Calculated properties

Within DFT (PBEsol), Hf4ZnC2P (P-6m2) is found to have a K0 of 150 GPa.
intermetallic Ti₄Zn (I4/mmm) ((100) plane strained biaxially by +2.4%) was studied in DFT (r2SCAN), where its c equals 20.39 Å, its density ρ equals 5.008 g/cm³, its mean nearest-neighbour (NN) spacing equals 2.826 Å, its shortest Zn–X distance (X in the first shell) equals 2.824 Å, its distance from Zn to its farthest first-shell neighbor equals 2.953 Å and its perpendicular strain ε⊥ along the (100) normal equals -1.902 %.
Ga₃AgAs₂Te₂ (P4̄m2) was studied in hybrid DFT (HSE06), where its calculated minimum direct energy gap equals 0.673 eV.
SnCdPAs (I2₁2₁2₁) ((100) plane strained biaxially by -2%) was studied in DFT (r2SCAN), where its distance from P to its farthest first-shell neighbor equals 2.567 Å and its perpendicular strain ε⊥ along the (100) normal equals 2.265 %.